First-principles data

Cd<sub>2</sub>SbPS<sub>6</sub> (Cm, no. 8) by PBE+D3(BJ) => mean electron mass 0.25 electron masses
Ag<sub>2</sub>AlF<sub>5</sub> (P4/mmm, no. 123) by DFT-PBE => mean electron mass 0.52 electron masses
1T-HfS<sub>2</sub>, two-dimensional (2D) nanosheet, number of layers: 2 by DFT (LDA) => mean electron mass 0.41 electron masses
MgHgS2 (P-4m2) by PBEsol+D3(BJ) => mean electron mass 0.16 electron masses
InGa<sub>2</sub>AsP<sub>2</sub> (Cc, no. 9) by DFT-PBEsol => mean electron mass 0.06 electron masses
brucite-type CdH<sub>2</sub>O<sub>2</sub>, two-dimensional (2D) nanosheet, number of layers: 2 by DFT (LDA) => mean electron mass 0.33 electron masses
ScBiAl<sub>2</sub>O<sub>6</sub> (P4<sub>2</sub>/mcm, no. 132) by DFT-PBEsol (remark: doubtful) => mean electron mass 1.33 electron masses
BiSb<sub>3</sub>Se<sub>5</sub>S (Pm, no. 6) by DFT (LDA) (remark: doubtful: the gap is so narrow that the bands may be inverted) => mean electron mass 0.35 electron masses